Computed values

Task: estimate the GGA-PBE result for a neutral Mg vacancy (site 1 of 3) in Mg3Zn4O7 (R3m) (42-atom cell, from the pure elements).
Answer: E_f 8.11 eV

Task: estimate the GGA-PBEsol result for a (11-20) slab of CdSiCTe (R3m) (5.8-Å-thick slab).
Answer: CBM depth below vacuum 4.49 eV

Q: What does GGA-PBEsol give for a (10-10) slab of ZnAl2 (P-3m1) (14.5-Å-thick slab)?
A: The E_surf is 0.99 J/m^2.

Q: What does GGA-PBE give for a (0 1 0) slab of ZrTiS4 (P21/m) (5.5-Å-thick slab)?
A: The CBM depth below vacuum is 5.67 eV.

Q: What does GGA-PBE give for Sr2ZrSnO6 (I4/m)?
A: The a is 5.790 angstrom and the unit cell dimension c is 8.339 angstrom.

Task: estimate the MACE-MPA-0 (machine-learned potential) result for LaNi2Ge2 (I4/mmm).
Answer: volume 17.5 Å³/atom

Q: What does GGA-PBEsol give for the (111) surface of Ru2P (Fm-3m) (9.5 Å film)?
A: The E_surf is 2.10 J/m^2.

Task: estimate the GGA-PBE result for the (100) surface of VW (Cmmm) (10.8 Å film).
Answer: E_surf 3.47 J/m^2

Q: What does HSEsol give for ScAl3C3 (P63/mmc)?
A: The theoretical widest band gap in the vicinity of the Fermi level is 0.697 eV and the theoretical gap between the highest occupied and lowest unoccupied levels is 0.697 eV.

Task: estimate the GGA-PBEsol result for a (11-20) slab of AuCuSn2 (P-3m1) (6.3-Å-thick slab).
Answer: E_surf 0.92 J/m^2

Task: estimate the GLLB-SC result for W2Mo2SeSTe6 (Pm).
Answer: electron effective mass 0.56 m_0

Q: What does GGA-PBE give for a Nb atom occupying a Te lattice site in Li2ZrTeO6 (R3) (1 out of 4) (remark: doubtful)?
A: The substitution energy E_sub is -4.02 eV.

Task: estimate the r²SCAN result for a Ge atom occupying an Al lattice site in CsCl-type IrAl (6.25% Ge doping) (remark: doubtful).
Answer: average DOS within approximately ±0.4 eV of the Fermi level 0.332 states/eV per atom

Q: What does GGA-PBE give for a (1 0 0) slab of In2AlAs2Sb (Imm2) (8.7-Å-thick slab)?
A: The CBM depth below vacuum is 3.95 eV.

Q: What does GGA-PBE give for Al2InN3 (Cmc21)?
A: The vt (polycrystal) is 4.450 km/s and the θD^el is 640.5 K.

Task: estimate the DFT-LDA result for a (11-20) slab of HfZr (P-6m2) (9.5-Å-thick slab) (remark: doubtful).
Answer: average DOS within approximately ±0.2 eV of the Fermi level 0.945 states/eV per atom

Q: What does DFT-LDA give for a (11-20) slab of Ga3NAs2 (P3m1) (5.6-Å-thick slab)?
A: The nearest-neighbor distance averaged over all atoms is 2.159 angstrom, the slab thickness between the outermost nuclei is 4.532 angstrom and the separation of the closest pair of atoms is 1.855 angstrom.

Task: estimate the PET-OMAD-S (machine-learned potential) result for a (11-20) slab of CaCdAsBr (P-6m2) (7.2-Å-thick slab).
Answer: E_surf 0.15 J/m^2

Task: estimate the GGA-PBEsol result for neutral Mn on the Pd site in MnPd2Li (Fm-3m) (cell size N_atoms = 32).
Answer: average DOS within approximately ±0.4 eV of the Fermi level 0.407 states/eV per atom, spin polarization near the Fermi level -23.23 %, net μ_spin per cell 39.12 μB and maximum local spin moment 3.768 μB

Task: estimate the GGA-PBEsol result for ScInN2 (R-3m).
Answer: K0 198 GPa

Q: What does GGA-PBEsol give for the (10-10) surface of Ti3CN2 (P-3m1) (10.4 Å film)?
A: The nearest-neighbor distance averaged over all atoms is 2.006 angstrom, the slab thickness between the outermost nuclei is 9.139 angstrom and the separation of the closest pair of atoms is 1.885 angstrom.

Task: estimate the DFT-LDA result for a neutral S-on-Mo antisite in MoVS3Te (P3m1) (24-atom cell, from the pure elements) (remark: doubtful: it includes the strain energy of another functional's geometry).
Answer: E_f 3.74 eV

Q: What does GGA-PBEsol give for MnCo3Pt2Ni2 (C2/m)?
A: The mass density is 12.78 g/cm^3, the nearest-neighbor distance averaged over all atoms is 2.543 angstrom, the a is 8.870 angstrom, the cell parameter along the b axis is 5.188 angstrom, the unit cell dimension c is 5.087 angstrom and the conventional unit-cell parameter β is 124.9 degrees.

Task: estimate the revPBE result for a (1 0 0) slab of YFe2Si2 (I4/mmm) (5.9-Å-thick slab) (remark: doubtful).
Answer: average DOS within approximately ±0.2 eV of the Fermi level 1.215 states/eV per atom

Q: What does PBE+D3(BJ) give for NbWS4 (Pm)?
A: The formation energy from the elements is -1.06 eV per atom.

Task: estimate the PBE+D3(BJ) result for a sheet of WSTe (R3m) (3-layer).
Answer: cleaving energy 0.86 J/m^2

Q: What does GGA-PBE give for Ga substituting for Al (6-fold site) in Al3S4 (I41/amd) (1 in 12)?
A: The average DOS within approximately ±0.4 eV of the Fermi level is 0.202 states/eV per atom.

Task: estimate the GGA-PBEsol result for Ni substituting for Zn (site 2 of 2) in MgCd3Zn4O8 (P3m1) (12.5% Ni).
Answer: a 6.721 angstrom, unit cell dimension c 5.462 angstrom, average distance from the impurity site to the 4 nearest atoms 1.949 angstrom and change in cell volume per atom -0.306 %

Q: What does SevenNet-l3i5 (machine-learned potential) give for a sheet of YCBr (C2/m) (1 monolayer) (remark: doubtful: it includes the strain energy of another functional's geometry)?
A: The formation energy from the elements is -1.18 eV per atom.

Task: estimate the GGA-PBEsol result for the (100) surface of Al4N3F3 (C2) (12.2 Å film).
Answer: CBM depth below vacuum 3.22 eV

Q: What does GGA-PBEsol give for a Mo atom occupying a Ti lattice site (site 1 of 2) in Ti2HfCN2 (Imm2) (1 out of 10)?
A: The average DOS within approximately ±0.4 eV of the Fermi level is 0.334 states/eV per atom.

Task: estimate the DFT-LDA result for MgZnO2 (P-4m2).
Answer: G_VRH 43.71 GPa, Hill-averaged Young's modulus 119.2 GPa and ΔH_mix relative to ZnO (F-43m) and MgO (F-43m) -13.91 meV/atom